the surface reaction Ir(hfac)(CO)<sub>2</sub>* -> Ir(CF<sub>3</sub>C(O)CC(CF<sub>3</sub>)O)(CO)<sub>2</sub>* + H* over the (111) facet of Ir precovered with 23.0 B per nm² (1.61 nm² cell, hfac: hexafluoroacetylacetonate) was studied in rev-vdW-DF2 (remark: this method missed its lab check on clean surfaces' barriers; the layer has a lower arrangement that the search missed; the surface itself rearranges; the layer rearranges into a higher form than its reference, and a lower one may exist; the search may have missed a lower arrangement of the layer), where its E<sub>TS</sub> relative to the gas-phase reactant equals -1.77 eV and its change in apparent activation energy relative to the clean surface, both measured from the gas phase equals 0.02 eV.